Simulation summary

NbMo3S4Se4 (P-6m2)
functional: vdW-DF2
elastic constant C33: 41.31 GPa
elastic constant C44: 6.67 GPa
Poisson's ratio (Hill average): 0.279

ordered Ca3Ga0.5Al0.5 (I4/mmm)
functional: PBEsol
elastic constant C33: 35.59 GPa
elastic constant C44: 22.16 GPa
Poisson's ratio (Hill average): 0.214
longitudinal speed of sound in a polycrystal: 4.769 km/s
transverse speed of sound in a polycrystal: 2.877 km/s
elastic Debye temperature: 297.7 K

ordered InP0.5Sb0.5 (I-42d)
functional: r²SCAN
elastic constant C33: 78.14 GPa
elastic constant C44: 37.42 GPa
Poisson's ratio (Hill average): 0.280
Vickers hardness (empirical estimate): 4.233 GPa
longitudinal speed of sound in a polycrystal: 4.173 km/s
transverse speed of sound in a polycrystal: 2.305 km/s

IrRh2In4 (R-3m)
functional: PBEsol
elastic constant C33: 235.0 GPa
elastic constant C44: 47.80 GPa
Poisson's ratio (Hill average): 0.330
longitudinal speed of sound in a polycrystal: 4.436 km/s
transverse speed of sound in a polycrystal: 2.233 km/s
elastic Debye temperature: 284.0 K

Sc6CuSe2 (P-62m)
functional: r²SCAN
elastic constant C33: 124.0 GPa
elastic constant C44: 64.22 GPa
Poisson's ratio (Hill average): 0.248
longitudinal speed of sound in a polycrystal: 5.637 km/s
transverse speed of sound in a polycrystal: 3.262 km/s
elastic Debye temperature: 398.2 K

Y5AsSb4 (I4/mmm)
functional: PBEsol
elastic constant C33: 169.0 GPa
elastic constant C44: 25.38 GPa
Poisson's ratio (Hill average): 0.254
longitudinal speed of sound in a polycrystal: 4.474 km/s
transverse speed of sound in a polycrystal: 2.568 km/s
elastic Debye temperature: 280.8 K

Y3Sb2Se (P-3m1)
functional: PBEsol
elastic constant C33: 106.7 GPa
elastic constant C44: 62.15 GPa
Poisson's ratio (Hill average): 0.252
longitudinal speed of sound in a polycrystal: 4.559 km/s
transverse speed of sound in a polycrystal: 2.626 km/s
elastic Debye temperature: 290.3 K

ordered TiW0.5Mo0.5C2 (R3m)
functional: PBEsol
elastic constant C33: 541.4 GPa
elastic constant C44: 204.5 GPa
Poisson's ratio (Hill average): 0.246
longitudinal speed of sound in a polycrystal: 8.130 km/s
transverse speed of sound in a polycrystal: 4.718 km/s
elastic Debye temperature: 723.0 K

Sr3HfAl2O9 (P-3m1)
functional: HSE06
elastic constant C33: 281.0 GPa
elastic constant C44: 84.65 GPa
Poisson's ratio (Hill average): 0.276

Zr6RuSe2 (P-62m)
functional: HSE12s
elastic constant C33: 196.4 GPa
elastic constant C44: 85.19 GPa
highest zone-centre vibration of the computed cell: 240.7 cm⁻¹
Poisson's ratio (Hill average): 0.281
longitudinal speed of sound in a polycrystal: 5.410 km/s
transverse speed of sound in a polycrystal: 2.986 km/s

Hf4AuZnC2 (P-6m2)
functional: PBEsol
elastic constant C33: 252.6 GPa
elastic constant C44: 59.39 GPa
Poisson's ratio (Hill average): 0.281
longitudinal speed of sound in a polycrystal: 4.393 km/s
transverse speed of sound in a polycrystal: 2.425 km/s
elastic Debye temperature: 319.4 K

Ge3Si2C (I-4m2)
functional: PBEsol
elastic constant C33: 171.2 GPa
elastic constant C44: 77.27 GPa
Poisson's ratio (Hill average): 0.233
Vickers hardness (empirical estimate): 9.626 GPa
longitudinal speed of sound in a polycrystal: 6.435 km/s
transverse speed of sound in a polycrystal: 3.797 km/s

Y2ScGe2 (P4/mbm)
functional: PBEsol
elastic constant C33: 144.0 GPa
elastic constant C44: 77.32 GPa
Poisson's ratio (Hill average): 0.223
longitudinal speed of sound in a polycrystal: 5.401 km/s
transverse speed of sound in a polycrystal: 3.224 km/s
elastic Debye temperature: 378.1 K

SrAu6Ge (R-3m)
functional: PBEsol
elastic constant C33: 123.9 GPa
elastic constant C44: 1.56 GPa
Poisson's ratio (Hill average): 0.441

Ag2Cu7 (R-3)
functional: PBEsol
elastic constant C33: 246.1 GPa
elastic constant C44: 45.45 GPa
Poisson's ratio (Hill average): 0.361
longitudinal speed of sound in a polycrystal: 4.712 km/s
transverse speed of sound in a polycrystal: 2.199 km/s
elastic Debye temperature: 316.5 K

PbBrI (P-62m)
functional: AM05
elastic constant C33: 43.41 GPa
elastic constant C44: 20.37 GPa
Poisson's ratio (Hill average): 0.409